First-principles data

DFT-r2SCAN predicts that intermetallic Dy2ThRu (space group Pnma) has a density ρ of 9.97 g/cm^3, an energy above the lowest-energy combination of other phases of -30 meV atom⁻¹ and a total DOS at the Fermi energy of 0.83 per eV per atom.
DFT-r2SCAN predicts that wurtzite-derived ZnSiN2 has a density ρ of 4.91 g/cm^3, an energy above the lowest-energy combination of other phases of -207 meV atom⁻¹ and an energy of cohesion of 4.88 eV/atom.
DFT-r2SCAN gives gadolinium ruthenium oxide (Gd5Ru2O12) (space group C2/m) an elongation of the equilibrium morphology of 1.19, a flatness of the minimum-surface-energy crystal shape of 1.139, a dominant facet family's share of the equilibrium crystal shape (ECS) area of 51 %, a weighted surface energy γ̄ (Wulff shape) of 1.18 J/m², a formation energy ΔE_f for a 5 nm crystallite of -2.791 eV/atom and a sphericity of the equilibrium crystal shape of 0.87.
the RPA on a set of vacancies (on r2SCAN's orbitals, as a correction to PBEsol) predicts that NbCoBe (space group Imma) has a mean formation energy of a set of vacancies (RPA-corrected) of 2.02 eV.
vdW-DF3-opt2 gives TiTe5 (space group Cmcm) a ΔH_f of -0.35 eV/atom.
r2SCAN+rVV10 gives intermetallic Sc2Zr (space group C2/m) a shear modulus of 42 GPa and an E of 105 GPa.
r2SCAN+rVV10 gives Rb2Sr(SeO3)2 (space group R-3m) a net magnetic moment μ of 0.00 Bohr magnetons per atom.
DFT-r2SCAN predicts that Ag2 Ge1 Hg1 Se4 (space group I-4) has a net magnetic moment μ of 0.00 Bohr magnetons per atom.
r2SCAN+rVV10 gives intermetallic BaRh2Zn3 (space group P6/mmm) a net magnetic moment μ of 0.00 Bohr magnetons per atom.
DFT-r2SCAN gives intermetallic MoIr3 (space group P63/mmc) a density ρ of 19.43 g/cm^3, an energy above the lowest-energy combination of other phases of -68 meV atom⁻¹, an energy of cohesion of 7.09 eV/atom and a total DOS at the Fermi energy of 0.53 per eV per atom.
DFT-r2SCAN predicts that hafnium zirconium oxide (Hf3ZrO8) (space group P-4m2) has a ΔH_f of -3.75 eV/atom.
DFT-r2SCAN gives As2 O1 Sc4 (space group I4/mmm) a volume of 17.7 Å3/atom.
r2SCAN+rVV10 gives intermetallic Ti2VIn (space group P4/mmm) an elongation of the equilibrium morphology of 1, a flatness of the minimum-surface-energy crystal shape of 1.05, a dominant facet family's share of the equilibrium crystal shape (ECS) area of 20.6 %, a weighted surface energy γ̄ (Wulff shape) of 2.04 J/m², a formation energy ΔE_f for a 5 nm crystallite of 0.077 eV/atom and a sphericity of the equilibrium crystal shape of 0.96.
DFT-r2SCAN gives the (010) surface plane of lanthanum tantalum oxide (LaTa3O9) (space group Pnma) an E_surf of 1.27 J/m².
DFT-r2SCAN predicts that palladium carbide (Pd8C) (space group Fm-3m) (without spin polarization) has a calculated VBM–CBM gap of 0.00 eV.
DFT-r2SCAN gives intermetallic VOs (space group Pm-3m) a volume of 13.6 Å3/atom.